Rb6V3Br14 [P3]
functional: r²SCAN+U+rVV10
net magnetic moment μ: 0.30 μ_B/atom

Mo3Mn3N [Fd-3m]
functional: r2SCAN
net magnetic moment μ: 0.35 μ_B/atom